Computed values

Sn_Y in cubic Y2O3 (6-coordinate Y site, mean Y–O bond length 2.28 Å, spin-only moments 1 μB (charge -2) and 0 μB (charge -3)) was studied in HISS (remark: one charge is never the lowest (negative U); this method missed its lab check), where its (3-/2-) defect level above the top of the valence band equals 5.97 eV and its (3-/2-) defect level below the bottom of the conduction band equals 0.45 eV. ZnEt2 adsorbed on bare amorphous HfO2 (coverage 0.84 per nm², reacted: split into ZnC2H5 (on O) and C2H5 (on Hf), 1 Zn-C bond opened) was studied in r2SCAN+rVV10 (remark: not checked against measurements; one small patch, and a learned potential made the glass; other products may be lower), where its reactive chemisorption energy, gas-phase reference (negative = exothermic) equals -2.21 eV. The (Mg_Al–H_i) defect complex in theta-Al2O3 (charge state +1, total spin 1/2, Al site with CN = 6 (avg. Al–O 1.93 Å), point group ≈ C1) was studied in r2SCAN on HSE06 geometries (remark: HSE06, which gave the structure, may spread the hole too far), where its net unpaired spin on all aluminum atoms combined equals -0.02 electrons, its net unpaired spin on all hydrogen atoms combined equals 0.00 electrons, its net unpaired spin on all magnesium atoms combined equals 0.00 electrons and its net unpaired spin on all oxygen atoms combined equals 1.02 electrons. perovskite-phase CaTiO3 with 1 bismuth and 1 lithium co-substituted for calcium in every 8 formula units (lowest in energy of the configurations tested, no applied stress, space group Pm, referred to pseudocubic axes a ≤ b ≤ c) was studied in r2SCAN+rVV10 (remark: not checked against measurements), where its a-axis length equals 3.802 Å, its cell length b equals 3.804 Å, its c-axis length equals 3.838 Å and its unit-cell volume per formula unit (V/Z) equals 55.50 Å³. the reaction Cu(hfac)(cod)* → Cu(cod)* + hfac* on Al-terminated θ-CuAl2(001) precovered with 13.7 H per nm² (1.83 nm² cell, cod: 1,5-cyclooctadiene, hfac: hexafluoroacetylacetonate) was studied in harmonic transition-state theory on optB88-vdW//rev-vdW-DF2 (remark: the same calculation in rev-vdW-DF2 missed its lab check on clean surfaces' barriers; the surface itself rearranges; the layer rearranges into a higher form than its reference, and a lower one may exist; an adsorbed state may be short-lived; it may split as it lands; the barrier may be too high, as the path starts above the reactants' lowest state; the saddle has no imaginary mode on a rigid slab; may include a further rebuilding of the surface; may be too fast, as any rise to the separated fragments isn't counted), where its log10(k_1/s⁻¹), forward step, T = 200 °C equals 5.6, its log10(k_1/s⁻¹), forward step, T = 300 °C equals 6.8 and its log10(k_1/s⁻¹), forward step, T = 400 °C equals 7.6. Within DFT (r2SCAN), vacancy-assisted Sn migration in RhAl (#221) (substitutional on the Al site, paired with V_Al) is found to have a net Bader charge of the Sn atom in the transition state of 0.92 e, a μ(Sn) at the transition state of 0 Bohr magnetons, a transition-state relaxation volume of 8.8 Å³ and a minimum Sn-Rh distance at the transition state of 2.41 Å. Within harmonic transition-state theory on optB88-vdW//rev-vdW-DF2, the reaction MoHCp(CO)3* → MoHCp(CO)2* + CO* on Mo(110) precovered with 9.1 NH per nm² (surface cell area 1.75 nm²) (remark: the same calculation in rev-vdW-DF2 missed its lab check on clean surfaces' barriers; an adsorbed state may be short-lived; it may split as it lands; the layer has a lower arrangement that the search missed; may be too fast, as any rise to the separated fragments isn't counted) is found to have a log10(k_1/s⁻¹), forward step, T = 200 °C of 10.5, a log10(k_1/s⁻¹), forward step, T = 300 °C of 11.0 and a log10(k_1/s⁻¹), forward step, T = 400 °C of 11.3. Within hybrid DFT (HSE06), a V_O–H pair near the Al2O3/GaN(0001) heterointerface (a-Al2O3/GaN(0001) Ga-face, interface 1, 4.8 Å into the a-Al2O3) (remark: one site in one model; shallow levels aren't counted; the passivant doesn't stay bonded at the defect; includes a wider rearrangement of the stack) is found to have a q(E_F = E_VBM), GaN of 3 e and a stable defect charge state at E_F = E_C of GaN of 1 e. Within r2SCAN ΔSCF on HSE06+D3(BJ) geometries, an O atom (bonded to 2 Hf at 1.95 to 1.99 Å with an angle of 108°; 4.0 Å from the defect's centre; 0.8 Å into the amorphous HfO2 from the interface) at a Se vacancy with added 2 H (charge -1; spin moment 1 μB; 2.0 Å into the monolayer WSe2 from the interface) in a stack of amorphous HfO2 on monolayer WSe2 (remark: atoms' shifts narrowly missed their lab check; one small model of the interface; the mean of any spin-split line) is found to have an O 1s chemical shift relative to the same atom in the absence of the defect of 0.10 eV. Within B3LYP-D4/C-PCM, the first transition state in the aqueous cleavage of the Si-O bond of SiF3-OZr(OH)3 (a cluster model of a silicate of Zr) by F⁻ (3 further explicit waters, etchant at 1 mol/L, associative path; at this point: Si-F forms) is found to have a Si–O(leaving group) distance of 1.574 Å, an imaginary-mode frequency ν_i (magnitude) of 105 1/cm, a forming Si–F bond distance of 2.355 Å and an angle of the bond being formed to the leaving-group bond of 84 degrees. Within PBEsol + harmonic transition-state theory on rescaled r2SCAN geometries and vibrations, F diffusing interstitially in Mo2C (#60) (fastest direction: [001], at 1 bar HF and 1 bar H2, dilute limit, compound formation neglected) (remark: not checked against measurements) is found to have a log10 permeability in atoms/(m·s) at 100 °C of -35.6, a log10 permeability in atoms/(m·s) at 400 °C of -12.1 and a log10 permeability in atoms/(m·s) at 800 °C of -1.0. The etch step *SH + *SH → *S + H2S(g) (H2S forming from SH and a neighbouring SH; once the site has reacted with 2 HCl) on clean ZnS(110) in the B3 (zinc-blende) structure (1.22 nm² surface cell) was studied in RPBE//r2SCAN+rVV10 (remark: not checked against measurements; a higher saddle may lie on the way; a spin crossing wasn't calculated; the initial surface may have a lower form; the path doesn't form the gaseous product; the saddle covers only a later part of the step), where its activation energy barrier equals 1.41 eV. niobium-doped 2H-MoTe2 (P63/mmc) at a doping level of 2.6×10²⁰ atoms/cm³ (2% Mo-site substitution) (bulk layered material, ordered neutral dopants, lattice constants fixed at pristine r2SCAN+rVV10 values, SOC neglected) was studied in TASK on r2SCAN+rVV10 geometries (remark: not checked against measurements), where its energy of the VBM above the Fermi level for the undoped host at the same hole concentration, assuming rigid bands equals 0.090 eV and its rigid-band density of states at the Fermi level of the undoped host at the same hole concentration equals 5.7e+21 per eV per cm³. Ge–O bond cleavage in GeH(SiH3)2-OH (a cluster model of SiGe) by H2O2 in aqueous solution with the reagent's O–O bond left intact (3 additional explicit water molecules, 1 M etchant, direct pathway without adduct formation) was studied in r2SCAN-D4/SMD//B3LYP-D4 (remark: this method missed its lab check), where its ΔG‡(25 °C, largest rise from reactants or any earlier minimum) equals 67.2 kJ/mol and its log10 of the Eyring rate constant per bond (s⁻¹) at 25 °C and 1 M etchant equals 1.0. Within RPBE//rev-vdW-DF2, SiH3N(CH3)2(ads) → SiH2N(CH3)2(ads) + H(ads) on Mo3Si(110) (Si termination, Br precoverage 7.4 nm⁻²) (surface cell area 1.35 nm²) (remark: getting through the layer probably has a higher barrier; the reactant is unbound in this method, so this means little) is found to have an activation energy from the adsorbed reactant of 2.29 eV. Within ωB97M-V/SMD//B3LYP-D4, the aqueous cleavage of the Si-O bond of Si(OH)3-OC(O)CH3 (a cluster model of deposited SiO2) by water (helped by H3PO4) (extra explicit waters: 3, etchant: 1 M, mechanism: associative) (remark: this method missed its lab check; no saddle was found, so a constrained structure stands in for it; in ωB97M-V/SMD it lies below a neighboring minimum, so is no barrier from that side) is found to have a first transition-state free energy referenced to the reactants at infinite separation (silicon–oxygen bond formation, 25 °C) of 39.6 kJ/mol. The band of the C-H stretch of CH2 bonded to C and N (the higher in wavenumber of 2 such; 7 modes per cell) at the reacting site after the step O-H* + Hf(NEt2)4 → O-Hf(NEt2)3* + HNEt2 on α-cristobalite SiO2(101) surface with 4.9 single silanol groups per nm² (cell area 1.6 nm²) was studied in r2SCAN+rVV10 (remark: such values missed their lab check in r2SCAN+rVV10; the product may have lower forms), where its ω_harm (lowest mode of the band) equals 2952 1/cm and its maximum harmonic wavenumber among the band's modes equals 3039 1/cm. An In atom (bonded to 5 O; 2.94 Å from the defect) at interstitial H (charge -1; as H on metal; nearest metals In at 1.9 Å, In at 2.5 Å, In at 2.5 Å, Zn at 2.5 Å and Ga at 2.7 Å) in amorphous In-Ga-Zn oxide (In:Ga:Zn = 2:1:3) was studied in LAK on r2SCAN geometries (remark: such values missed their lab check, which had only other elements; a learned potential made the glass; usually not the lowest form at this charge), where its ¹¹⁵In quadrupole coupling C_Q (eQV_zz/h) equals 396 MHz. the gas-phase abstraction MoHCp(CO)3 + O → MoCp(CO)3 + OH was studied in ωB97X-D3(BJ), where its S(products) − S(reactants) at 298 K and 1 bar equals 37.8 J/(mol K) and its ΔZPVE from reactants to products equals 0.3 kJ/mol. An ordered monolayer of the thiol C6HF5S (R-SH → RS* + H*, R = pentafluorophenyl, H* on a surface anion) on pristine m-ZrO2(-111) (3.38 molecules/nm², 3 per cell) was studied in rev-vdW-DF2 (remark: this kind of calculation missed its lab check; such changes were mostly too negative), where its ΔΦ (vacuum level shift, no band bending) equals 0.93 eV. Within HSE06 ΔSCF on r2SCAN+rVV10 geometries, an F atom (in F2S, which has no bond to the surface; bonded to S; one of 2 alike) of reacted SF4 (split into F2S (with no bond to the surface) and 2 × F (on Si)) on Si(100)(2×1) with 0.5 ML OH and 0.5 ML H paired on each dimer, with OH confined to one side of the row (θ = 0.85 nm⁻²) (remark: its lab check passed, but had no case like this; the surface is metastable, as it has a lower form; other products may be lower; less sure, as electrons probably drifted into a level that the hole pulls down; a charge-transfer final state, so the main line may lie higher) is found to have a binding energy E_b of the fluorine 1s level with respect to the vacuum level of the surface without adsorbates (calibrated to one measured line) of 691.63 eV. The (La_Hf–P_Si) defect complex in zircon-type HfSiO4 (charge -1, spin 1/2, about C1 symmetry, nucleus: O with 1 P at 1.61 Å and 2 Hf at 2.18 to 2.30 Å, 1.61 Å from the atom with the most spin) was studied in r2SCAN on HSE06 geometries (remark: this charge is never the stable one), where its ¹⁷O nuclear quadrupole coupling e²Qq/h equals -5.63 MHz and its Voronoi atomic spin population ρ equals 0.042 electrons. Within LAK on r2SCAN geometries, a Ga atom (bonded to 5 O; to 4 O without the defect; 2.65 Å from the defect) at interstitial H (charge -1; as a hydroxyl; nearest metals Ga at 2.4 Å, Ga at 2.4 Å, Ga at 2.6 Å, Ga at 2.9 Å and Ga at 3.0 Å) in amorphous Ga-Zn oxide (Ga:Zn = 2:1) (remark: such values missed their lab check; a learned potential made the glass; metals trap two of the electrons; includes a lasting rearrangement of the glass; the sign means little, as η is near 1) is found to have a ⁷¹Ga QCC (C_Q) of -5.5 MHz. The reaction N-H* + AlMe2Cl → N-AlMe2* + HCl (first ligand exchange) on β-Si3N4(0001) (NH2: 6.0/nm², NH: 6.0/nm²) (1.50 nm² supercell) was studied in transition-state theory on r2SCAN+rVV10 (remark: this method missed its lab check on barriers; the products lie above the transition state; the saddle may be that of another motion), where its log_10 r for barrier crossing from the gas phase (r in s⁻¹ per unoccupied site, p = 1 Torr, T = 400 °C) equals 0.3, its log_10 k(100 °C) for barrier crossing by the adsorbed reactant (k in s⁻¹) equals -9.6, its log_10 k(200 °C) for barrier crossing by the adsorbed reactant (k in s⁻¹) equals -4.7, its log_10 k(300 °C) for barrier crossing by the adsorbed reactant (k in s⁻¹) equals -1.5 and its log_10 k(400 °C) for barrier crossing by the adsorbed reactant (k in s⁻¹) equals 0.7. the intermediate in the aqueous cleavage of the Sn-O bond of Sn(OH)3-OGa(OH)2(H2O) (a cluster model of an oxide of In, Ga, Zn or Sn, such as IGZO or ITO) by HCl (3 further explicit waters, etchant at 1 mol/L, its parts already together, a path on which the metal first binds the new group; at this point: with the bond whole and a new group other than water on the metal) was studied in ωB97M-V/SMD//B3LYP-D4, where its bond order (Wiberg) of the Sn–O linkage to the departing fragment equals 0.37, its charge of the central Sn in Knizia's intrinsic atomic orbital scheme equals 1.84 e, its intrinsic atomic orbital (IAO) charge of the departing oxygen equals -0.83 e and its Wiberg bond index of the newly formed Sn–Cl bond equals 0.63. Within ωB97M-V//ωB97X-D3(BJ), the gas-phase dissociation AsMe2(OtBu)⁺ → AsMe(OtBu) + CH3⁺ (remark: not checked against measurements) is found to have a dissociation energy at 0 K of 4.47 eV. the reaction Co(EtCp)2* → Co(EtCp)* + (EtCp)* on Co(0001) was studied in optB88-vdW//rev-vdW-DF2 (remark: the same calculation in rev-vdW-DF2 missed its lab check; the path may rise further; only an estimate, as no saddle converged), where its activation energy from the adsorbed reactant equals 1.51 eV and its E_TS − E(gas-phase reactant) equals -0.32 eV. Within DFT (r2SCAN), an O atom (bonded to 3 In and 1 Zn; 2.88 Å from the defect) at an O vacancy holding one H (charge -1; as H on metal; the missing O was bonded to 3 In; nearest metals In at 2.0 Å, In at 2.1 Å, In at 2.3 Å, In at 3.1 Å and In at 3.3 Å) in a-InGaZnO (In:Ga:Zn = 4:1:1) (remark: such values missed their lab check; a learned potential made the glass; metals trap two of the electrons, and in HSE06 such forms are almost never as stable as charge +1; includes a lasting rearrangement of the glass) is found to have a ¹⁷O quadrupolar coupling constant C_Q of -2.21 MHz and an EFG asymmetry parameter η of 0.72. Within r2SCAN with semicore states, an O atom (bonded to 4 Zn at 1.91 to 2.14 Å) in amorphous indium zinc oxide with an atomic In:Zn ratio of 1:5 (non-defective cell, melt-quench realization 4) (remark: such values missed their lab check; a learned potential made the glass) is found to have a ¹⁷O quadrupolar coupling constant C_Q of -2.17 MHz. Within hybrid DFT (HSE06), a near-interface V_O plus H for Al2O3 on As-terminated In0.5Ga0.5As(001) (a-Al2O3 region, 1.8 Å from interface 1 (top face of As-terminated In0.5Ga0.5As(001) facing Al2O3)) (remark: one site in one model; the carrier is trapped on other atoms nearby; not checked against measurements) is found to have a binding energy E_b referenced to an isolated H atom, positive for a bound state, with the defect charge unchanged at +1 of 3.32 eV. (0001)-oriented wurtzite Al0.67Sc0.33N between shorted (110)-oriented molybdenum electrodes (8 cation planes thick, ordered alloy with zigzag chains of the rarer cation, bcc Mo strained to fit the film, single domain, with Mg in place of all the outermost cations at its top interface, polarized toward the top interface) was studied in spin-polarized r2SCAN+rVV10 on geometries relaxed without spin (remark: the same calculation in HSE06 missed its lab check; an interface reacted), where its n-type Schottky barrier with polarisation pointing away from the interface equals 0.80 eV, its electron barrier Φ_e at the interface with positive bound polarization charge equals 1.04 eV, its hole barrier height for polarization directed away from the interface equals 2.38 eV and its depth of the valence-band maximum below the electrode Fermi level (P toward the interface) equals 2.14 eV. In migration by the interstitial mechanism in Pd2Si (P-62m) was studied in PBEsol on r2SCAN geometries (remark: not checked against measurements), where its migration energy along [001] equals 2.90 eV and its transition-state solution energy of In, highest saddle, vs. elemental bulk In equals 3.56 eV.